According to DFT (r2SCAN), a (001) slab of monoclinic Ca₂GaSnN [P2₁/m] has a γ_surf of 0.8 J m-2.
According to DFT (r2SCAN), monoclinic Ti₄C₃ [C2/m] has a density of 4.65 g/cc, an atomisation energy per atom of 6.88 eV atom⁻¹ and a density of states at the Fermi level of 0.37 per eV per atom.
At the DFT (r2SCAN) level, orthorhombic Sr₂Pd₃As₃ [Cmcm] shows a magnetization M of 0.0 μB per atom.
At the HSEsol level, In5As3Se3 [Pmm2] shows a computed Eg^dir of 0.85 eV, a density of 5.45 g/cc and a decomposition energy (negative if stable) of 14 meV per atom.
According to DFT-PBEsol, WZnAl2 [P4/nmm] has a magnetization M of 0.0 μB per atom.
At the DFT (r2SCAN) level, a (011̄2) slab of rhombohedral La₂O [R3̄m] shows a γ_surf of 0.6 J m-2.
According to r2SCAN+U, a V_O× center in CdFe₂O₄ spinel ferrite (O-rich) has an E_f of 4.0 eV.
According to DFT (r2SCAN), KNdPdO3 [C2/m] has a bulk elastic modulus of 83 GPa.
At the DFT (r2SCAN) level, the (20-1) surface of NaSr2Pd [C2/m] shows a γ_surf of 0.3 J m-2.
According to DFT (r2SCAN), HfTiSb [I4/mmm] has an average volume per atom of 20 Å³/atom.
According to r2SCAN+rVV10, against HSE06's band edges, interstitial Fe in InAsSe3 [Cmc21] has a donor ionization energy of 0.30 eV, an acceptor level above the VBM of 0.92 eV and a depth of the defect's deepest level from the nearer band edge of 0.58 eV.
At the hybrid DFT (HSE06) level, CuAsSe [Pnma] shows a computed VBM–CBM gap of 0.1 eV.